Simulation summary

We ran DD-PBE0 on HSE06 geometries on an Ir dopant on an Al site (Ir(Al)) in alpha-Al₂O₃ [#167] (charge +2, spin 1, about C1 symmetry, nucleus: O with 3 Al at 1.88 to 2.04 Å and 1 Ir at 1.95 Å, 1.95 Å from the atom with the most spin) and found that its isotropic ¹⁷O HFCC is -4.37 MHz, its ¹⁷O anisotropic HFCC A_aniso (A∥ = A_iso + 2A_aniso) is -7.20 MHz and its ∫(ρ↑ − ρ↓) dV over the atom's Voronoi cell is 0.075 electrons.

We ran DD-PBE0 on HSE06 geometries on C on O's site next to interstitial Cu in monoclinic HfO2 [P21/c] (charge 0, spin 1/2, on the O site with 4 Hf at a mean 2.20 Å, about C1 symmetry, nucleus: O with 4 Hf at 2.11 to 2.27 Å, 2.73 Å from the atom with the most spin) and found that its isotropic ¹⁷O HFCC is -8.06 MHz, its ¹⁷O anisotropic HFCC A_aniso (A∥ = A_iso + 2A_aniso) is -2.77 MHz, its CQ(¹⁷O) is 0.73 MHz and its ∫(ρ↑ − ρ↓) dV over the atom's Voronoi cell is 0.017 electrons.

We ran r²SCAN on HSE06 geometries on Al on Zr's site next to Al on Zr's site in monoclinic ZrO2 [P21/c] (charge -1, spin 1/2, about C1 symmetry, nucleus: O with 1 Al at 1.84 Å and 2 Zr at 2.19 to 2.23 Å, 2.4 Å from the atom with the most spin) (remark: this charge is never the stable one; in a test radical the isotropic part was over 25% off the all-electron value) and found that its isotropic ¹⁷O HFCC is -49.3 MHz and its ¹⁷O anisotropic HFCC A_aniso (A∥ = A_iso + 2A_aniso) is -33.9 MHz.